| compound | space group | system | theory | result |
|---|---|---|---|---|
| In2AlSe3 | P1 | uniaxial strain ε = +2.4% along [010] | rev-vdW-DF2 | energy relative to the unstrained cell 2.882 meV/atom; uniaxial stress, positive in tension 1.373 GPa |
| Zn6Sc2Ca | P6/mmm | - | MACE-MPA-0 (machine-learned potential) | formation energy -0.3 eV per atom |